Computed values

## two-atom system of uncharged Si and Lu in free space, lowest electronic state found, relative to the separated-atom limit
scalar-relativistic ωB97M-V results
remark: not checked against measurements
interaction energy at a separation of 1.2 Å: 48.49 eV
interaction energy at a separation of 1.3 Å: 31.20 eV
interaction energy at a separation of 1.4 Å: 20.14 eV
interaction energy at a separation of 1.5 Å: 12.95 eV
interaction energy at a separation of 1.6 Å: 8.190 eV
interaction energy at a separation of 1.8 Å: 2.734 eV

## two-atom system of uncharged Mo and Tc in free space, lowest electronic state found, relative to the separated-atom limit
scalar-relativistic MP2 results
remark: not checked against measurements
interaction energy at a separation of 0.45 Å: 3622.8 eV
interaction energy at a separation of 0.5 Å: 2615.5 eV
interaction energy at a separation of 0.6 Å: 1477.6 eV
interaction energy at a separation of 0.7 Å: 879.5 eV
interaction energy at a separation of 0.9 Å: 302.6 eV
interaction energy at a separation of 1 Å: 176.0 eV

## an isolated pair of neutral C and N atoms, lowest electronic state found, relative to the separate atoms
scalar-relativistic MP2 results
remark: not checked against measurements
interaction energy at a separation of 0.25 Å: 660.7 eV
interaction energy at a separation of 0.3 Å: 444.3 eV
interaction energy at a separation of 0.35 Å: 314.8 eV
interaction energy at a separation of 0.4 Å: 232.7 eV
interaction energy at a separation of 0.45 Å: 175.7 eV
interaction energy at a separation of 0.5 Å: 130.4 eV

## two-atom system of uncharged Ag and Cd in free space, lowest electronic state found, relative to the separated-atom limit
scalar-relativistic LDA results
remark: not checked against measurements
interaction energy at a separation of 0.35 Å: 8702.9 eV
interaction energy at a separation of 0.4 Å: 5987.1 eV
interaction energy at a separation of 0.45 Å: 4314.4 eV
interaction energy at a separation of 0.5 Å: 3206.9 eV
interaction energy at a separation of 0.6 Å: 1827.2 eV
interaction energy at a separation of 0.7 Å: 1042.0 eV

## two-atom system of uncharged Cd and Hf in free space, lowest electronic state found, relative to the separated-atom limit
scalar-relativistic Hartree-Fock results
remark: not checked against measurements
interaction energy at a separation of 0.9 Å: 409.1 eV
interaction energy at a separation of 1 Å: 254.6 eV

## two-atom system of uncharged Al and La in free space, lowest electronic state found, relative to the separated-atom limit
scalar-relativistic r²SCAN results
remark: not checked against measurements
interaction energy at a separation of 0.6 Å: 777.3 eV
interaction energy at a separation of 0.7 Å: 468.0 eV
interaction energy at a separation of 0.8 Å: 291.8 eV

## two-atom system of uncharged K and Co in free space, lowest electronic state found, relative to the separated-atom limit
scalar-relativistic PBE0 results
remark: not checked against measurements
interaction energy at a separation of 0.2 Å: 9677.1 eV
interaction energy at a separation of 0.25 Å: 6020.9 eV
interaction energy at a separation of 0.3 Å: 3884.4 eV
interaction energy at a separation of 0.35 Å: 2599.1 eV
interaction energy at a separation of 0.4 Å: 1811.8 eV
interaction energy at a separation of 0.45 Å: 1313.8 eV

## two-atom system of uncharged Cl and Ag in free space, lowest electronic state found, relative to the separated-atom limit
scalar-relativistic LDA results
remark: not checked against measurements
interaction energy at a separation of 2 Å: -3.356 eV

## two-atom system of uncharged N and In in free space, lowest electronic state found, relative to the separated-atom limit
scalar-relativistic r²SCAN results
remark: not checked against measurements
interaction energy at a separation of 1.6 Å: 1.210 eV
interaction energy at a separation of 1.8 Å: -1.147 eV
interaction energy at a separation of 2 Å: -1.753 eV

## two-atom system of uncharged Mg and Ge in free space, lowest electronic state found, relative to the separated-atom limit
scalar-relativistic ωB97M-V results
remark: not checked against measurements
interaction energy at a separation of 0.2 Å: 7351.4 eV
interaction energy at a separation of 0.25 Å: 4650.3 eV
interaction energy at a separation of 0.3 Å: 3044.4 eV
interaction energy at a separation of 0.35 Å: 2063.9 eV
interaction energy at a separation of 0.4 Å: 1441.1 eV
interaction energy at a separation of 0.45 Å: 1036.5 eV

## two-atom system of uncharged Cl and Tc in free space, lowest electronic state found, relative to the separated-atom limit
scalar-relativistic LDA results
remark: not checked against measurements
interaction energy at a separation of 0.25 Å: 7883.1 eV
interaction energy at a separation of 0.3 Å: 5197.6 eV
interaction energy at a separation of 0.35 Å: 3619.2 eV
interaction energy at a separation of 0.4 Å: 2534.5 eV
interaction energy at a separation of 0.45 Å: 1805.0 eV
interaction energy at a separation of 0.5 Å: 1324.0 eV

## an isolated pair of neutral Sb and I atoms, lowest electronic state found, relative to the separate atoms
scalar-relativistic r²SCAN results
remark: not checked against measurements
interaction energy at a separation of 0.35 Å: 9769.9 eV
interaction energy at a separation of 0.4 Å: 6852.8 eV
interaction energy at a separation of 0.45 Å: 4955.3 eV
interaction energy at a separation of 0.5 Å: 3666.3 eV
interaction energy at a separation of 0.6 Å: 2065.3 eV
interaction energy at a separation of 0.7 Å: 1223.0 eV

## two-atom system of uncharged B and Ar in free space, lowest electronic state found, relative to the separated-atom limit
scalar-relativistic ωB97M-V results
remark: not checked against measurements
interaction energy at a separation of 0.7 Å: 114.8 eV
interaction energy at a separation of 0.8 Å: 73.61 eV
interaction energy at a separation of 0.9 Å: 46.30 eV
interaction energy at a separation of 1 Å: 29.04 eV
interaction energy at a separation of 1.1 Å: 18.39 eV
interaction energy at a separation of 1.2 Å: 11.88 eV

## an isolated pair of neutral Rb and W atoms, lowest electronic state found, relative to the separate atoms
scalar-relativistic PBE0 results
remark: not checked against measurements; lacks spin-orbit coupling, which matters here
interaction energy at a separation of 1.8 Å: 8.874 eV
interaction energy at a separation of 2 Å: 4.005 eV
interaction energy at a separation of 2.2 Å: 1.730 eV
interaction energy at a separation of 2.4 Å: 0.522 eV
interaction energy at a separation of 2.6 Å: -0.195 eV
interaction energy at a separation of 2.8 Å: -0.618 eV

## two-atom system of uncharged Ni and Re in free space, lowest electronic state found, relative to the separated-atom limit
scalar-relativistic MP2 results
remark: not checked against measurements; lacks spin-orbit coupling, which matters here; far from CCSD(T), as second order isn't enough
interaction energy at a separation of 1.4 Å: 16.22 eV
interaction energy at a separation of 1.5 Å: 8.767 eV
interaction energy at a separation of 1.6 Å: 4.064 eV

## two-atom system of uncharged B and Ta in free space, lowest electronic state found, relative to the separated-atom limit
scalar-relativistic Hartree-Fock results
remark: not checked against measurements
interaction energy at a separation of 0.15 Å: 10706.7 eV
interaction energy at a separation of 0.2 Å: 5891.1 eV
interaction energy at a separation of 0.25 Å: 3574.1 eV
interaction energy at a separation of 0.3 Å: 2329.3 eV
interaction energy at a separation of 0.35 Å: 1582.1 eV
interaction energy at a separation of 0.4 Å: 1101.3 eV